DFT results

DFT-PBEsol run on ZrRuS (F-43m) finished: Voigt-Reuss-Hill Poisson ratio ν_VRH = 0.367, longitudinal wave velocity of the polycrystalline aggregate = 5.647 km/s, transverse acoustic velocity vT in polycrystalline form = 2.585 km/s, Debye temperature (elastic) = 336.9 K